{"compound": "Cs2HfO3", "space_group": "Cmcm", "method": "r2SCAN", "depth of the hole polaron level [eV]": 2.15, "EST (hole) [eV]": 0.75, "STH level depth on oxygen [eV]": 2.15}
{"compound": "K₂Cu₂ThSe₄", "space_group": "C2/m", "method": "r2SCAN", "computed bandgap [eV]": 1.1}